We ran rev-vdW-DF2 on the band of the O-H stretch of hydrogen-bonded OH bonded to Si (the lower in wavenumber of 2 such; 2 modes per cell) at the reacting site after the step Ge-O-H* + HfCl4 → Ge-O-HfCl3* + HCl (earlier: GeCl4 binds at O-H and loses Cl as HCl, then H2O replaces the grafted group's Cl with OH, releasing HCl (three times)) on α-cristobalite SiO₂(101) with a single-silanol density of 4.9 nm⁻² (computational cell 1.6 nm² in area) (remark: such values missed their lab check in r2SCAN+rVV10; the product may have lower forms) and found that its harmonic wavenumber (intensity-weighted mean) is 3327 cm-1.